- Rh5Cu (Cm): DFT (r2SCAN) nearest neighbours (Rh–Cu) 2.64 Å, nearest neighbours (Rh–Rh) 2.64 Å
- triclinic Cu₂IrCl₈ (P1̄): r2SCAN+rVV10 nearest neighbours (Cu–Cl) 2.24 Å, nearest neighbours (Ir–Cl) 2.32 Å
- Ba6Pt2AgAu (R3): DFT (r2SCAN) nearest neighbours (Ba–Pt) 3.15 Å, nearest neighbours (Ba–Au) 3.30 Å, nearest neighbours (Ba–Ag) 3.36 Å
- monoclinic Ca₃La₂Au₄ (P2₁/c): DFT (r2SCAN) nearest neighbours (Au–Au) 2.95 Å, nearest neighbours (Ca–Au) 3.02 Å, nearest neighbours (La–Au) 3.14 Å
- cubic PbPaF₆ (Fm3̄m): DFT (r2SCAN) nearest neighbours (Pa–F) 2.20 Å, nearest neighbours (Pb–F) 2.46 Å
- orthorhombic Sc₆Cu₂Sn (Immm): DFT (r2SCAN) nearest neighbours (Cu–Cu) 2.37 Å, nearest neighbours (Sc–Cu) 2.57 Å, nearest neighbours (Sc–Sn) 2.93 Å
- monoclinic Nb₂PdSe₆ (C2/m): r2SCAN+rVV10 nearest neighbours (Pd–Se) 2.45 Å, nearest neighbours (Nb–Se) 2.60 Å
- monoclinic K₆GaAs₃ (P2₁/m): r2SCAN+rVV10 nearest neighbours (Ga–As) 2.39 Å, nearest neighbours (K–K) 3.22 Å, nearest neighbours (K–As) 3.29 Å
- Ca5Sn2Sb6 (Pbam): r2SCAN+rVV10 nearest neighbours (Sn–Sb) 2.82 Å, nearest neighbours (Ca–Sb) 3.14 Å
- rhombohedral ordered YTe₀.₅Se₀.₅ (R3m): r2SCAN+rVV10 nearest neighbours (Y–Se) 2.81 Å, nearest neighbours (Y–Te) 3.11 Å
- orthorhombic Ti₆RhGa₅ (Immm): DFT (r2SCAN) nearest neighbours (Ti–Ga) 2.74 Å, nearest neighbours (Ti–Rh) 2.75 Å, nearest neighbours (Ga–Ga) 2.78 Å
- SrSb6S8I4 (P-1): r2SCAN+rVV10 nearest neighbours (Sb–S) 2.46 Å, nearest neighbours (Sb–I) 2.94 Å, nearest neighbours (Sr–S) 3.00 Å
- orthorhombic Ta₃Ag (Cmmm): DFT (r2SCAN) nearest neighbours (Ag–Ag) 2.80 Å, nearest neighbours (Ta–Ta) 2.80 Å
- orthorhombic Sc₂Nb₃Ge₃ (Amm2): DFT (r2SCAN) nearest neighbours (Nb–Ge) 2.67 Å, nearest neighbours (Sc–Ge) 2.67 Å, nearest neighbours (Nb–Nb) 2.71 Å
- C8H14O6 (P21): r2SCAN+rVV10 nearest neighbours (H–O) 0.98 Å, nearest neighbours (C–H) 1.09 Å, nearest neighbours (C–O) 1.21 Å
- triclinic GdPSe₃S (P1̄): r2SCAN+rVV10 nearest neighbours (P–S) 2.07 Å, nearest neighbours (P–Se) 2.16 Å, nearest neighbours (Gd–S) 2.84 Å
- monoclinic Sc₈RuAg₂ (C2/m): DFT (r2SCAN) nearest neighbours (Sc–Ru) 2.66 Å, nearest neighbours (Sc–Ag) 2.71 Å
- orthorhombic Ca₄As₃ (Pbam): r2SCAN+rVV10 nearest neighbours (As–As) 2.51 Å, nearest neighbours (Ca–As) 2.83 Å
- rhombohedral Ba₄In₃ (R3̄): DFT (r2SCAN) nearest neighbours (Ba–In) 3.46 Å, nearest neighbours (Ba–Ba) 3.68 Å
- rhombohedral Ba₂BN₂Br (R3̄m): r2SCAN+rVV10 nearest neighbours (B–N) 1.34 Å, nearest neighbours (Ba–N) 2.66 Å, nearest neighbours (Ba–Br) 3.45 Å
- tetragonal RuPd₃Pt₄ (I4/mmm): DFT (r2SCAN) nearest neighbours (Pd–Pt) 2.74 Å, nearest neighbours (Ru–Pt) 2.74 Å, nearest neighbours (Pd–Pd) 2.76 Å
- La2AuAlTe5 (Cmc21): r2SCAN+rVV10 nearest neighbours (Al–Te) 2.66 Å, nearest neighbours (Au–Te) 2.66 Å, nearest neighbours (La–Te) 3.26 Å
- CsRh(SeO4)2 (P-3): DFT (r2SCAN) nearest neighbours (Se–O) 1.62 Å, nearest neighbours (Rh–O) 2.02 Å, nearest neighbours (Cs–O) 3.12 Å
- Y3Sb2Te (P-3m1): r2SCAN+rVV10 nearest neighbours (Y–Sb) 3.03 Å, nearest neighbours (Y–Te) 3.15 Å